First-principles data

r2SCAN+rVV10 gives the point defect B_{C} (next to 1 Al) in Y₃AlC₃ (Pmma, #51) (1 of 12 replaced) a density of states within about 0.4 eV of the Fermi level of 0.303 states/eV per atom.
BEEF-vdW gives Rh substituting for Mo in gamma-MoC (P-6m2) (1 in 18) a density of states within about 0.4 eV of the Fermi level of 0.258 states/eV per atom.
PBEsol gives the point defect V_{In}[0] (site 1 of 5) in In₅N₂As₂Sb (Cm, #8) (30-atom supercell) a density of states within about 0.4 eV of the Fermi level of 0.287 states/eV per atom.
PBEsol gives the point defect Al_{Ge} in C11b MoGe₂ (1 of 18 replaced) a density of states within about 0.4 eV of the Fermi level of 0.277 states/eV per atom.
r2SCAN gives ZrNi₃Ge₂Si₂ (Pm, #6) a density of states within about 0.4 eV of the Fermi level of 0.382 states/eV per atom.
r2SCAN+rVV10 predicts that MnIr₂Co (P4/mmm, #123) (remark: doubtful: the run may have ended in a false, metastable or unconverged electronic or spin state) has a density of states within about 0.4 eV of the Fermi level of 0.981 states/eV per atom, a spin polarisation near the Fermi level of 13.21 % and a largest spin moment on one atom of 3.314 μB.
BLYP predicts that Ba₄Ag₃Ga (Pmm2, #25) has a density of states within about 0.4 eV of the Fermi level of 0.776 states/eV per atom.
PBEsol predicts that the point defect B_{C} (site 2 of 7) in Sn₂Si₆C₇Ge (Cm, #8) (1 of 14 replaced) has a density of states within about 0.4 eV of the Fermi level of 0.031 states/eV per atom.
LDA gives Zr₃CuAl₃Si₂ (P31m, #157) a density of states within about 0.4 eV of the Fermi level of 0.406 states/eV per atom.
PBEsol gives the point defect Ag_{Cu} in SrCu₂Si₂ (I4/mmm, #139) (1 of 10 replaced) a density of states within about 0.4 eV of the Fermi level of 0.330 states/eV per atom.
WC predicts that P substituting for Te in kotulskite (PdTe) (P63/mmc) (1 in 16) has a density of states within about 0.4 eV of the Fermi level of 0.507 states/eV per atom.
PBEsol predicts that the point defect F_{O} (site 7 of 8) in CaLa₃Ti₄O₁₂ (Pm, #6) (1 of 24 replaced) has a density of states within about 0.4 eV of the Fermi level of 0.418 states/eV per atom.